First-principles data

Task: estimate the rev-vdW-DF2//r²SCAN+rVV10 result for the reaction MoO2Br* + H2 → MoHO2* + HBr on amorphous HfO2 with an OH density of 6.7 per nm², holding the product of O-H* + MoO2Br2 → O-MoO2Br* + HBr (1.19 nm² cell) (remark: not checked against measurements; one patch of a glass that a learned potential made).
Answer: activation barrier (from the adsorbed state) 1.12 eV, transition-state energy (relative to the separated reactants) 1.01 eV, reaction energy (from the separated reactants to the adsorbed products) 0.96 eV, reaction energy (from the separated reactants to the separated products) 1.36 eV and desorption energy of the gaseous product 0.40 eV

Q: What does r²SCAN+rVV10 give for H2 adsorbed on Si(100)-(2×1), with one H on each dimer atom, carrying the product of RuO4 → RuO3* + O* (with further changes of bonds, opening one of the surface's Si-Si bonds, with one of its O inserted into a bond of the surface) (1.18 nm² cell) (remark: not checked against measurements; the precursor's own reaction is doubtful; the reference surface relaxed to a lower form)?
A: The molecular adsorption energy (negative if bound) is -0.07 eV.